When the reaction Rh(acac)(cod)* + O* → Rh(acac)* + cyclo[CH(O)CH2CH2CHCHCH2CH2CH]* on Rh(100) (acac: acetylacetonate, cod: 1,5-cyclooctadiene) is calculated with RPBE//rev-vdW-DF2 (remark: this method puts whole depositions too far uphill), the reaction energy (each species adsorbed separately) is 0.65 eV.
When the reaction Ni(tmeda)(CH3)Cl* + H* → Ni(tmeda)Cl* + CH4* on Al-terminated NiAl(100) (tmeda: tetramethylethylenediamine) is calculated with RPBE//rev-vdW-DF2 (remark: this method puts whole depositions too far uphill; a bond is so stretched that an adsorbate may be little more than its pieces), the reaction energy (each species adsorbed separately) is -0.66 eV.
We ran rev-vdW-DF2 on the reaction Ir(CH2CHCH)(CO)3* → Ir(CO)3* + CH2CHCH* on Ir(100) (remark: this method puts whole depositions too far uphill) and found that its reaction energy (each species adsorbed separately) is -0.39 eV.
When the reaction O-H* + O-Al(OH)2* → (O)2Al(OH)* + H2O (condensation; following O-H* + AlMe3 → O-AlMe2* + CH4 and then O-AlMe2* + H2O → O-AlMe(OH)* + CH4 and then O-AlMe(OH)* + H2O → O-Al(OH)2* + CH4; the grafted Al is bonded to one O and one OH of the surface) on α-Al2O3(0001) bearing 15.3 bridging OH per nm² (hydroxylated) (simulation cell of area 1.37 nm²) is calculated with RPBE//r2SCAN+rVV10 (remark: not checked against measurements), the reaction energy (to the separated products) is 0.39 eV, the reaction energy (to the separated products, at the best site found) is -0.10 eV, the reaction energy (to the adsorbed products, before desorption) is 0.36 eV and the desorption energy of the gaseous product is 0.03 eV.
We ran RPBE//rev-vdW-DF2 on *NH3 + *Br → *NH2 + *HBr over Si-terminated HfSi(210) (cell axes b < c < a) (remark: not checked against measurements) and found that its reaction energy (each species adsorbed separately) is 1.91 eV.
We ran r2SCAN+rVV10//rev-vdW-DF2 on the reaction Ru(chd)(CO)3* → Ru(chd)(CO)2* + CO* on Ru(10-11) (chd: 1,3-cyclohexadiene) (remark: this method puts whole depositions too far uphill) and found that its reaction energy (each species adsorbed separately) is -0.53 eV.
When the etch step *ZrF3 + HF(g) → *ZrF3-F + H (on 1 F) (HF splitting its H-F bond; once the site has reacted with 3 HF) on bare m-ZrO2(001) (in-plane cell area of 1.07 nm²) is calculated with RPBE//r2SCAN+rVV10 (remark: not checked against measurements; other bonds change too; the product isn't quite the equation's; the surface is metastable, as it has a lower form), the reaction energy (from the separated reactants to the product) is 0.10 eV.
We ran rev-vdW-DF2 on SiHCl3(ads) → SiHCl2(ads) + Cl(ads) on MoSi2(112) (tetragonal, Si termination, I precoverage 5.6 nm⁻²) (A = 1.24 nm²) (remark: not checked against measurements; the surface itself rearranges; the layer rearranges into a higher form than its reference, and a lower one may exist; the search may have missed a lower arrangement of the layer) and found that its reaction energy (each species adsorbed separately) is 0.51 eV.
When the elementary step Ti(CH3)Cl3* + AlI2* → Ti(CH3)Cl2* + AlClI2* on Al-terminated Al3Ti(110) is calculated with r2SCAN+rVV10//rev-vdW-DF2 (remark: this method puts whole depositions too far uphill; may include the slab's own magnetism), the reaction energy (each species adsorbed separately) is 0.18 eV.
We ran rev-vdW-DF2//r2SCAN+rVV10 on the etch step (*N)2(*NH)Ti(NH2) + HCl(g) → (*N)2(*NH)TiCl + NH3(g) (HCl replacing NH2; Ti in place of the reacting Si atom) on β-Si3N4(0001) with 6.0 NH2 and 6.0 NH per nm² (1.50 nm² cell) (remark: not checked against measurements) and found that its reaction energy (from the separated reactants to the separated products) is -1.30 eV, its reaction energy (from the separated reactants to the adsorbed products, before desorption) is -1.41 eV and its desorption energy of the gaseous product is 0.11 eV.
When the reaction C6H6* → cyclo[CCHCHCHCHCH]* + H* on Si/Ti-terminated C54-TiSi2(131) (axes a < b < c) is calculated with optB88-vdW//rev-vdW-DF2 (remark: not checked against measurements), the reaction energy (each species adsorbed separately) is 0.15 eV.
We ran rev-vdW-DF2//r2SCAN+rVV10 on the etch step (*Ge)(*GeH)(*Si)SiH → the surface without it + SiH2(g) (SiH2 leaving, with its neighbour's H) on Si0.5Ge0.5(100)-2×1 with one H saturating the dangling bond of each dimer atom (at the Si that starts bonded to H at 1.49, Si at 2.36, Ge at 2.40 and Ge at 2.45 Å, whose 2.40 Å bond breaks, whose 2.36 Å bond breaks, whose 2.45 Å bond breaks, 1.22 nm² cell) (remark: not checked against measurements; one random arrangement of the alloy) and found that its reaction energy (to the separated products, at the best site found) is 5.11 eV.
When the reaction Te-O + H2O → Te-OH + H-O of one molecule with one Te-O bond in TeO2 (amorphous) (average of 3 typical bonds) is calculated with PBE0-D3(BJ) on r2SCAN+rVV10 geometries (remark: the same calculation in r2SCAN+rVV10 missed its lab check on reaction energies; a learned potential made the glass; many such bonds gave no path; at some sites the attacked bond doesn't fully break), the reaction energy (from the free gas and the empty glass, negative if favourable) is 0.18 eV.
We ran r2SCAN+rVV10//rev-vdW-DF2 on the reaction MoO2(acac)2* → MoO2(acac)* + acac* on Mo(321) (acac: acetylacetonate) (remark: this method puts whole depositions too far uphill) and found that its reaction energy (each species adsorbed separately) is -2.15 eV.
When the etch step (*NH)(*O)Si(OH)2 + H2O(g) → (*NH)Si(OH)3 + *OH (H2O breaking the Si-O back bond, with a neighbouring group of the surface as the proton's relay; once the site has reacted with 1 H2O) on a-Si2N2O (1.7 NH2 nm⁻², 3.4 OH nm⁻², 3.4 NH nm⁻²) (initial d(Si-O) = 1.62, 1.63, 1.66 Å and d(Si-N) = 1.71 Å at the reacting Si, 1.66 Å bond broken, cell area 1.18 nm²) is calculated with rev-vdW-DF2//r2SCAN+rVV10 (remark: not checked against measurements; its edge-sharing tetrahedra may be unusually reactive; one patch of a glass that a learned potential made; one site of one small amorphous model; the surface is metastable, as it has a lower form), the reaction energy (from the separated reactants to the product) is 0.35 eV.
We ran r2SCAN+rVV10//rev-vdW-DF2 on the reaction of Al(CH3CH(CH2)CH3)3Cl* with RuCl(CO)3* to give Al(CH3CH(CH2)CH3)2Cl* and Ru(CH3CH(CH2)CH3)Cl(CO)3* on the Al/Ru-terminated (110) surface of RuAl (remark: this method puts whole depositions too far uphill; a ligand is bound by another atom than usual; the slab's lower magnetic state isn't used) and found that its reaction energy (each species adsorbed separately) is -1.21 eV.
When the reaction Ti-O + HF → Ti-F + H-O of one molecule with one Ti-O bond in SrTiO3 (amorphous) (single site picked for low TS energy, d(Ti–O) = 1.79 Å, attacked Ti coordination 5 O, leaving O coordination 2 Ti + 1 Sr, angles to the bond at that O = 106°, 157°) is calculated with r2SCAN+rVV10 (remark: this method missed its lab check on reaction energies; a learned potential made the glass; other bonds change too; the search is unsure in glasses with a metal; the molecule falls apart with no barrier; the attacked bond doesn't fully break), the reaction energy (from the free gas and the empty glass, negative if favourable) is -1.66 eV.
We ran rev-vdW-DF2//r2SCAN+rVV10 on the reaction H* + H* → H2(g) (recombinative desorption) at two top atoms that face each other across a trough (Al-H and As-H) on otherwise adsorbate-free AlAs(110) (simulation cell of area 1.36 nm²) (remark: not checked against measurements) and found that its reaction energy (to the separated products) is -0.22 eV, its reaction energy (to the adsorbed products, before desorption) is -0.29 eV and its desorption energy of the gaseous product is 0.07 eV.
We ran rev-vdW-DF2//r2SCAN+rVV10 on the reaction C2H5* + H* → C2H6(g) (recombinative desorption) at two top atoms that face each other across a trough (Ga-C2H5 and N-H) on otherwise adsorbate-free GaN(10-10) surface (surface supercell of 1.32 nm²) (remark: not checked against measurements) and found that its reaction energy (to the separated products) is 0.97 eV, its reaction energy (to the adsorbed products, before desorption) is 0.67 eV and its desorption energy of the gaseous product is 0.31 eV.
When the etch step (*O)SiF3 + H(g) → *OH + SiF3(g) (H• breaking the last Si-O back bond, from the O side; once the site has reacted with 1 HF) on α-quartz SiO2(0001) with a silanol number of 9.7 OH/nm² (all geminal) (in-plane cell area of 1.44 nm²) is calculated with r2SCAN+rVV10 (remark: not checked against measurements), the reaction energy (from the separated reactants to the separated products) is 0.81 eV.
When the reaction La-O + HBr → La-Br + H-O of one molecule with one La-O bond in amorphous La2O3 (mean over 3 typical bonds) is calculated with r2SCAN+rVV10 (remark: this method missed its lab check on reaction energies; a learned potential made the glass; the search is unsure in glasses with a metal; at some sites the attacked bond doesn't fully break; at some sites it includes a lasting rearrangement of the glass), the reaction energy (from the free gas and the empty glass, negative if favourable) is -1.18 eV.
We ran ωB97M-V//r2SCAN+rVV10 on the ligand transfer F* + AlCl(CH3)2 → CH3* + AlFCl(CH3), which hands CH3 to a top In atom (originally bonded to 6 F; already with 1 CH3 in place of as many F) on InF3(01-12) facet (cell area 1.17 nm²) (remark: not checked against measurements; other bonds change too) and found that its reaction energy (from the separated reactants to the separated products) is -0.10 eV, its reaction energy (from the separated reactants to the adsorbed products, before desorption) is -2.13 eV and its desorption energy of the gaseous product is 2.02 eV.
When conversion of the ring species cyclo[CCHCH(O)CHCH]* to cyclo[CCHCHCHCH]* with release of O* onto Pt(111) is calculated with r2SCAN+rVV10//rev-vdW-DF2 (remark: not checked against measurements), the reaction energy (each species adsorbed separately) is -0.23 eV.
When the reaction Cu(P(CH3)3)(acac)* → Cu(CH3C(O)CHC(CH2)O)(P(CH3)3)* + H* on Al/Cu-terminated θ-CuAl2(101) (acac: acetylacetonate) is calculated with optB88-vdW//rev-vdW-DF2 (remark: this method puts whole depositions too far uphill), the reaction energy (each species adsorbed separately) is -0.14 eV.